First-principles data

Y$_6$SbS$_5$ [C2/m] was studied in r2SCAN meta-GGA, where its closest Y–S contact distance equals 2.70 Å and its closest Y–Sb contact distance equals 2.96 Å.
Sr2LaSe3 [C2/m] was studied in r2SCAN+rVV10, where its closest La–Se contact distance equals 3.06 Å and its closest Sr–Se contact distance equals 3.08 Å.
K2(H6TeO6)(SeO4) [C2/c] was studied in r2SCAN meta-GGA, where its closest H–O contact distance equals 0.99 Å, its closest Se–O contact distance equals 1.64 Å, its closest Te–O contact distance equals 1.92 Å and its closest K–O contact distance equals 2.78 Å.
Within r2SCAN meta-GGA, AgAu2Al2 [P4/mbm] is found to have a closest Au–Al contact distance of 2.61 Å and a closest Ag–Au contact distance of 2.87 Å.
Within r2SCAN meta-GGA, Zr$_2$PuLi$_2$S$_6$ [C2/m] is found to have a closest Li–S contact distance of 2.58 Å, a closest Zr–S contact distance of 2.58 Å and a closest Pu–S contact distance of 2.75 Å.
Within r2SCAN meta-GGA, Y3Sc7Ir4 [C2/m] is found to have a closest Sc–Ir contact distance of 2.65 Å and a closest Y–Ir contact distance of 2.93 Å.
Zn$_6$Hf$_6$N [Fd-3m] was studied in r2SCAN meta-GGA, where its closest Hf–N contact distance equals 2.26 Å and its nearest-neighbour Zn–Zn distance equals 2.56 Å.
PbKRbO$_3$ [C2/c] was studied in r2SCAN meta-GGA, where its closest Pb–O contact distance equals 2.03 Å, its closest K–O contact distance equals 2.52 Å and its closest Rb–O contact distance equals 3.03 Å.
Within r2SCAN meta-GGA, CuAcSrO$_4$ [Cmcm] is found to have a closest Cu–O contact distance of 1.94 Å, a closest Ac–O contact distance of 2.52 Å and a closest Sr–O contact distance of 2.52 Å.
Within r2SCAN meta-GGA, Ta6CrRh [I4/mmm] is found to have a closest Ta–Cr contact distance of 2.74 Å, a closest Ta–Rh contact distance of 2.74 Å and a nearest-neighbour Ta–Ta distance of 2.81 Å.
C6H4Cl2 [P21/c] was studied in r2SCAN+rVV10, where its closest C–H contact distance equals 1.08 Å, its nearest-neighbour C–C distance equals 1.39 Å and its closest C–Cl contact distance equals 1.74 Å.
CoCuTlCl$_6$ [P1] was studied in r2SCAN+U+rVV10, where its closest Cu–Cl contact distance equals 2.28 Å, its closest Co–Cl contact distance equals 2.36 Å and its closest Tl–Cl contact distance equals 2.46 Å.